With SevenNet-0 (machine-learned potential), we obtain for PtNi₇Ge₄ (space group P-3m1, trigonal) a formation energy from the elements of -0.31 eV per atom.
Calculations on MoCl₆ (space group P-31m, trigonal) (at 0.5 GPa) with RS-DDH yield a computed direct gap E_g,dir of 2.204 eV.
Calculations on Mn₃Fe₉NiPd₂ (space group Cm, monoclinic) (on the lattice of Mn3Fe9Co2Ni) with r²SCAN yield a net magnetic moment μ of 2.50 μ_B/atom.
With MACE-MPA-0 (machine-learned potential), we obtain for BaV4O6 (space group P4/mmm) a bulk modulus B of 103 GPa.
Calculations on MgCd₄S₃Te₂ (space group R3m, rhombohedral) with HSE yield a computed direct gap E_g,dir of 1.032 eV.
With HSE, we obtain for ZrMo₂SiC₄ (space group P3m1, trigonal) (+1% biaxial strain in the (11-20) plane) a computed band gap E_g of 0.00 eV.
With r²SCAN, we obtain for InAl₃BP₅ (space group R3m, rhombohedral) an onset energy of strong light absorption (abs. coeff. 10/μm) of 3.211 eV, an optical reflectance for 589 nm light of 27.93 %, a real part of the complex refractive index at 589 nm of 3.240, an imaginary refractive index (589 nm) of 0.072, a real part of the complex refractive index at 193 nm of 1.635 and an imaginary refractive index (193 nm) of 2.891.
Calculations on Be₂PbS₃ (space group P-3m1, trigonal) with MACE-MPA-0 (machine-learned potential) (remark: without LO-TO splitting) yield an ω_max(Γ) of 324 cm^-1.